* Ir2Sb2SeS (P21): HSE06 energy of mixing from IrSbSe and IrSbS in the P213 structure 11.84 meV/atom